Compound	Symmetry	System	Functional	Remark	Result
amorphous indium gallium zinc oxide with an atomic ratio of In:Ga:Zn = 1:1:2	-	Ga atom (neighbours O at 1.87, 1.91 and 1.91 Å; nearest metal Zn at 2.89 Å; 3.44 Å from the defect) with the most spin in its sphere at an O vacancy holding one H (charge 0; as H on metal; the missing O was bonded to 2 Ga and 1 Zn; nearest metals Ga at 1.5 Å, Zn at 2.0 Å, In at 3.0 Å, Zn at 3.2 Å and Zn at 3.3 Å)	HSE06 on r2SCAN geometries	a learned potential made the glass; this form is never the stable one in HSE06	s-orbital spin population in the atom's PAW sphere 0.175 electrons; α minus β p-electron population in the atom's PAW sphere 0.118 electrons; d contribution to the atomic spin moment inside the PAW sphere 0.008 electrons
SiF3CH3* → CH3* + SiF3* on HfSi(210) (Si-term., b < c < a)	-	-	RPBE//rev-vdW-DF2	-	forward activation barrier from the adsorbed reactant 1.44 eV; transition-state energy referenced to the vapor-phase reactant 1.44 eV
H3PO4-mediated Si–Ge bond hydrolysis in SiH(GeH3)2–GeH3 (SiGe cluster model) in water	-	direct mechanism with no adduct intermediate, 3 additional explicit waters, etchant concentration 1 mol/L	ωB97M-V/SMD//B3LYP-D4	this method missed its lab check; ωB97M-V's barriers for Ge and SiGe are far above those from measured etch rates	gas-phase electronic energy term in the Gibbs free energy barrier ΔG‡ at 25 °C 103.6 kJ mol⁻¹; implicit solvation term in ΔG‡ (25 °C) -21.9 kJ mol⁻¹; zero-point energy contribution to the Gibbs free energy of activation at 25 °C -4.2 kJ mol⁻¹; thermal correction to ΔH‡ at 25 °C (ZPE not included) 0.8 kJ mol⁻¹; entropy correction (-TΔS) to the Gibbs activation energy at 25 °C 54.4 kJ mol⁻¹
H-terminated Ge(110) (one H per top Ge atom) with 2.2 H per nm² replaced by Br	-	reaction H(surface) + HBr(g) → Br(surface) + H2(g), in-plane supercell area: 1.36 nm2	rev-vdW-DF2//r2SCAN+rVV10	r2SCAN+rVV10 missed its lab check on metals	average reaction energy from zero to this coverage -0.92 eV; average reaction energy from 0.7 per nm² to this coverage -0.91 eV
H–I bond cleavage in adsorbed HI, leaving H* and I*, on CoSi2(111) with Si termination	-	-	rev-vdW-DF2	this method missed its lab check; probably too high; no saddle, as the path falls straight to the products	forward barrier on the proposed reaction coordinate, measured from the adsorbed reactant 0.08 eV; maximum energy along the proposed reaction path, relative to the gas-phase reactant -0.22 eV
product complex of the gas-phase protolysis Ir(hfac)(CO)2 + HCl → IrCl(CO)2 + Hhfac	-	singlet; Hhfac: hexafluoroacetylacetone (enol), hfac: hexafluoroacetylacetonate	ωB97M-V//ωB97X-D3(BJ)	not checked against measurements	ΔH_298 with respect to the isolated reactants -4.6 kJ mol⁻¹
polar orthorhombic (Pca21) Hf0.5Zr0.5O2	-	(011) film at -3% biaxial strain, one quasi-random Hf16Zr16O64 cell, uniform polarization reversal with the polar and spacer layers swapping roles	GGA-PBEsol	not checked against measurements	switching barrier Eb 39.9 meV per formula unit; Ps = ΔP/2 along the c axis 59.1 μC/cm2
polar orthorhombic (Pca21) Hf0.5Zr0.5O2 with Zn on 3.12% of the cation sites and compensating vacancies on 1.56% of the O sites	-	(001) thin film, in-plane biaxial strain 0%, one Zr16Hf15ZnO63 quasirandom supercell, homogeneous ferroelectric switching along the Pbcm path in which O²⁻ penetrates the cation planes	r2SCAN+rVV10	-	transition-state volume per cation 32.81 Å3; computed band gap (at the transition state) 3.8 eV
molybdenum monophosphide	P-6m2	(10-10) surface, WC prototype, 16.8 Å slab, cleavage at the 1.87 Å gap between planes, asymmetric P/Mo termination, surface cell 6.36 Å by 6.47 Å after reconstruction, P at a depth of 0.73 Å from the outermost atom of the Mo-terminated side	r²SCAN	r2SCAN probably overstates the clean faces' magnetism	partial charge from Bader analysis -0.79 e; shortest P-Mo interatomic distance 2.402 Å
CdMg3Te4	P-43m	copper substituting for magnesium (CuMg), ordered alloy	HSE	this method missed its lab check on levels	photoluminescence linewidth at 300 K for recombination of a conduction-band electron with the defect in charge state 0 0.26 eV
short-circuited Cr(001)/PbTiO3(001)/Cr(001) capacitor with a tetragonal P4mm film	-	16 cation planes thick, ending in TiO2 below and PbO above, bcc Cr strained to fit the film, abrupt single-domain model, at the bottom electrode	RPBE on r2SCAN+rVV10 geometries	the same calculation in r2SCAN+rVV10 missed its lab check; carriers spilled into the film in r2SCAN+rVV10, so barriers and fields reflect a pinned band edge, not the interface; sensitive to the k-mesh; includes any change in the interface's bonding	change in electron Schottky barrier height on polarization reversal (P away from minus toward the electrode) 0.47 eV
clean monoclinic HfO2(-111) slab	-	surface Hf atom (bonded to 6 O, and to Cl of the adsorbate; 1.3 Å below the adsorbate-free surface's top heavy atom; one of 2 alike) beside intact adsorbed MoOCl4, adsorbate coverage of 0.76 per nm²	PBEsol ΔSCF on r2SCAN+rVV10 geometries	its lab check passed, but had no case like this; its calibration, in a metal, may not carry over; less sure for a transition metal in a compound	Hf 4f7/2 binding energy (referenced to the vacuum level of the adsorbate-free surface, calibrated to one measured line) 21.27 eV
amorphous ternary oxide containing indium and gallium in a mole ratio of 1 to 2	-	O atom (bonded to 1 In and 2 Ga at 1.83 to 2.06 Å), quenched, defect-free, sample ID 8	r²SCAN	such values missed their lab check; a learned potential made the glass	oxygen-17 quadrupolar coupling C_Q 5.30 MHz; ηQ 0.17
amorphous SiO2 surface carrying 4.1 × 10¹⁴ OH/cm²	-	band of the O-H stretch of weakly hydrogen-bonded OH bonded to Hf and Si (one mode per cell) at the reacting site after the step O-H* + O-Hf(OH)3* → (O)2Hf(OH)2* + H2O (earlier: HfCl4 binds at O-H and loses Cl as HCl, then H2O replaces the grafted group's Cl with OH, releasing HCl (three times)), slab model with a cell area of 1.5 nm²	rev-vdW-DF2	one small patch, and a learned potential made the glass; the product may have lower forms	bond length averaged over the stretching bonds 0.979 Å
a free-standing (111) film of 5 cation layers cut from non-polar orthorhombic (Pbcn) Hf0.5Zr0.5O2	-	indexed on a 4.9 × 5.7 × 5.2 Å cell, Hf and Zr in alternate planes, with 1 HF taken up on each face per 48 Å² cell	PBEsol on r2SCAN+rVV10 geometries	not checked against measurements; it may have no barrier to the lower form; only metastable	surface energy per unit area (mean of both faces, relative to the crystal and free HF at 0 K) 0.5 J m⁻²; E_rel w.r.t. monoclinic P21/c bulk and HF(g) at 0 K 304.4 meV per cation
MgZnO2 (Pmc2₁) with 12.5% Nb substitution for Mg (2.6×10²¹ cm⁻³)	-	ordered alloy, periodic dopants in charge state q = 0, undoped lattice parameters from r2SCAN, w/o SOC	r²SCAN	not checked against measurements	centroid of the lowest majority-spin Nb d-derived conduction-band level above the VBM 3.35 eV; bottom edge of the lowest Nb d level (majority spin) in the CB relative to the VBM 3.27 eV; upper band edge of the lowest majority-channel Nb d state in the conduction band relative to the VBM 3.46 eV; occupancy of the lowest majority-spin Nb d level in the conduction band 100 %; localization on Nb of the lowest majority-spin Nb d level in the CB 78 %